{"compound": "Sc2FeRuIn2", "space_group": "Amm2, no. 38", "system": "+3.6% strain along the [100] axis, no transverse cell relaxation", "method": "PBEsol", "lowest zone-centre optic mode frequency (negative when imaginary) [cm-1]": 105.3}
{"compound": "AuAsS2", "space_group": "Pm, no. 6", "method": "r2SCAN+D3(BJ)", "lowest zone-centre optic mode frequency (negative when imaginary) [cm-1]": 77.62}
{"compound": "ordered Sn0.125Si0.375Ge0.5", "space_group": "P3m1, no. 156", "system": "at p = 1.5 GPa", "method": "PBEsol", "lowest zone-centre optic mode frequency (negative when imaginary) [cm-1]": 42.44}
{"compound": "silicon carbide", "space_group": "Cmmm, no. 65", "system": "at p = 3 GPa", "method": "r2SCAN+D3(BJ)", "lowest zone-centre optic mode frequency (negative when imaginary) [cm-1]": 248.7}
{"compound": "ordered Mg0.2Cd0.8Se", "space_group": "R3m, no. 160", "system": "(0001) biaxial strain, ε = +2.4%", "method": "PBEsol", "lowest zone-centre optic mode frequency (negative when imaginary) [cm-1]": 25.13}
{"compound": "Heusler TiFe2Sn", "space_group": "Fm-3m", "method": "PBEsol", "lowest zone-centre optic mode frequency (negative when imaginary) [cm-1]": 235.6}
{"compound": "ordered Mg0.5Cd0.5S0.5Se0.5", "space_group": "P3m1, no. 156", "system": "(0001) biaxial strain, ε = +3%", "method": "r²SCAN", "lowest zone-centre optic mode frequency (negative when imaginary) [cm-1]": 29.74, "mean high-frequency relative permittivity": 4.854, "directionally averaged long-wavelength refractive index": 2.203}
{"compound": "ordered In0.6Al0.4P0.4Sb0.6", "space_group": "R3m, no. 160", "system": "at the lattice parameters of In3Ga2P2Sb3", "method": "PET-OMAD-S (machine-learned potential)", "lowest zone-centre optic mode frequency (negative when imaginary) [cm-1]": 25.00}
{"compound": "ordered In0.25Ga0.75P0.25Sb0.75", "space_group": "P3m1, no. 156", "system": "-3% uniaxial deformation along [1-100]", "method": "r²SCAN", "lowest zone-centre optic mode frequency (negative when imaginary) [cm-1]": 32.28}
{"compound": "HfCl3Br", "space_group": "Pmn2_1, no. 31", "method": "rVV10", "lowest zone-centre optic mode frequency (negative when imaginary) [cm-1]": 33.77}
{"compound": "Au2ZnGeS4", "space_group": "I-42m, no. 121", "method": "PBEsol", "lowest zone-centre optic mode frequency (negative when imaginary) [cm-1]": -40.02}
{"compound": "Ag5Ge", "space_group": "C2/m, no. 12", "method": "HSE06", "lowest zone-centre optic mode frequency (negative when imaginary) [cm-1]": 61.29}